| crystal | symmetry | system | method | volume [Å³/atom] |
|---|---|---|---|---|
| tin telluride (SnTe2) | P63mc, hexagonal | - | PBE+D3(BJ) | 30.4 |
| lead strontium hafnium oxide (PbSrHf2O6) | Fm-3m, cubic | - | SevenNet-0 (machine-learned potential) | 14.3 |
| Cu-Au-Ag compound Cu2AuAg | Pmm2, orthorhombic | under biaxial strain of +1% in the (001) plane | DFT-PBE | 15.4 |
| Ca2H2ClBr | P4mm, tetragonal | under biaxial strain of -2% in the (001) plane | optB88-vdW | 17.8 |